Calculated properties

Compound	Symmetry	System	Method	Remark	E$_{form}$ [eV atom⁻¹]	experiment
Hf$_3$Al$_3$C$_5$	P6$_3$/mmc, No. 194	-	PET-MAD-S 1.6 (machine-learned potential)	-	-0.8	-
CuCl2	Fm-3m	-	PBE+D3(BJ)	-	-0.1	CuCl2 (C2/m): formation enthalpy = -220.1 kJ/mol (298 K)
ZrTaNb2N4	R-3m	-	PET-OMAD-S (machine-learned potential)	-	-1.4	-
WTaS$_2$Se$_2$	P3m1, No. 156	-	PET-MAD-S 1.6 (machine-learned potential)	doubtful: it includes the strain energy of another functional's geometry	-0.9	-
MnTaP$_2$	P$\bar{3}$m1, No. 164	-	MACE-MPA-0 (machine-learned potential)	-	-0.7	-
Al$_2$Te$_3$	-	freestanding sheet	PBE+D4	-	-0.3	-
YGa2N3	Immm	-	PBEsol	doubtful: it includes the strain energy of another functional's geometry	-0.7	-
LiLa$_2$ZnGa$_2$	P$\bar{6}$m2, No. 187	-	WC	doubtful: it includes the strain energy of another functional's geometry	-0.4	-
AgTiV$_2$O$_6$	Cm, No. 8	-	PBEsol	-	-2.2	-
SrSiSb	R3, No. 146	-	PBE+SOC	doubtful: it includes the strain energy of another functional's geometry	-0.4	-
PbGe$_2$C$_3$	P3m1, No. 156	-	PET-OMat-S (machine-learned potential)	-	0.9	-
BaPbZr$_2$O$_6$	P4/mmm, No. 123	-	LDA	doubtful	-3.2	-
LiAgBi$_2$O$_6$	R32, No. 155	-	RPBE	doubtful: it includes the strain energy of another functional's geometry	-0.6	-
TaCr$_3$Si$_4$	R3, No. 146	-	PBEsol	-	-0.3	-
Ge2S3Se	P3m1	-	r2SCAN+D3(BJ)	-	-0.3	-
NbTi$_2$VS$_8$	P2/m, No. 10	-	PBE	doubtful: it includes the strain energy of another functional's geometry	-1.0	-
SnGeSe$_2$	R$\bar{3}$m, No. 166	-	PET-MAD-S 1.6 (machine-learned potential)	-	-0.3	-
Ca$_2$TeSeO$_6$	Pm, No. 6	-	SevenNet-l3i5 (machine-learned potential)	-	-1.9	-
Li$_2$I$_3$	R$\bar{3}$c, No. 167	-	WC	-	-1.1	-
Rb2NiF6	Fm-3m	-	PBE	-	-2.2	-
Ca$_2$ZrTiO$_6$	Fm$\bar{3}$m, No. 225	-	PBEsol	-	-3.2	-
rock-salt WN	-	-	PET-OMat-S (machine-learned potential)	-	0.2	WN (δ, WC-type, P-6m2): formation enthalpy = -24.5 kJ/mol (298 K)
MoWCO	P3m1, No. 156	-	PBEsol	-	-0.3	-
AuAg$_2$Sb$_2$	Aea2, No. 41	-	PET-OMAD-S (machine-learned potential)	-	0.1	-